DFT results

(110) AlGa2Ti3 surface (Cmmm), a half layer of Al termination above Ti by DFT (r2SCAN) => tensile surface stress τ averaged over in-plane directions 1.9 N/m
ThGeSe (I4/mmm), (103) surface, ending in half a plane of Ge over Se by DFT (r2SCAN) => tensile surface stress τ averaged over in-plane directions 1.6 N/m
(010) CuMg4Y surface (Cmmm), 2 Mg termination above 3 Mg by DFT (r2SCAN) => tensile surface stress τ averaged over in-plane directions 0.8 N/m
SrZnSb2 (Pnma), (410) surface, ending in ZnSb over Sr by r2SCAN+rVV10 => tensile surface stress τ averaged over in-plane directions 0.6 N/m
HfZr5C6 (C2/m), (10-1) surface, ending in HfZr5C6 over HfZr5C6 by DFT (r2SCAN) => tensile surface stress τ averaged over in-plane directions 2.9 N/m
(100) O4VW surface (Cmmm), O termination above VWO2 by DFT (r2SCAN) => tensile surface stress τ averaged over in-plane directions 2.3 N/m
(110) Ca3In4Ni4 surface (I-43m), a half layer of Ca termination above In by DFT (r2SCAN) => tensile surface stress τ averaged over in-plane directions 1.1 N/m
(0001) B2Co3Sc surface (P6/mmm), a half layer of ScB2 termination above 3 Co by DFT (r2SCAN) => tensile surface stress τ averaged over in-plane directions 0.0 N/m
(010) BaF11Hf2 surface (Ibam), a half layer of BaF termination above 2 F by DFT (r2SCAN) => tensile surface stress τ averaged over in-plane directions 0.1 N/m
KCd4As3 (R-3m), (10-11) surface, ending in half a plane of K over Cd by r2SCAN+rVV10 => tensile surface stress τ averaged over in-plane directions 0.0 N/m
(001) ordered Hg0.5Zn0.5S surface (P-4m2), a half layer of Hg termination above S by DFT (r2SCAN) => tensile surface stress τ averaged over in-plane directions 0.0 N/m
LuFe2Si2 (I4/mmm), (103) surface, ending in Fe over Si by DFT (r2SCAN) => tensile surface stress τ averaged over in-plane directions 0.6 N/m
(102) AgLa3 surface (P4/mmm), La termination above LaAg by DFT (r2SCAN) => tensile surface stress τ averaged over in-plane directions 0.5 N/m
(110) GdIn3 surface (Pm-3m), a half layer of In termination above GdIn by DFT (r2SCAN) => tensile surface stress τ averaged over in-plane directions 0.9 N/m
(001) RbCON4H surface (P-1), 2 N termination above RbN by DFT (r2SCAN) => tensile surface stress τ averaged over in-plane directions 0.1 N/m
(001) ordered CaTe0.2Se0.8 surface (I4/m), Ca5TeSe4 termination above Ca5TeSe4 by r2SCAN+rVV10 => tensile surface stress τ averaged over in-plane directions 0.9 N/m